DFT results

| formula | space group | theory | volume [Å³ per atom] |
|---|---|---|---|
| Tl4TiRu3O14 | #166 | r2SCAN | 12.2 |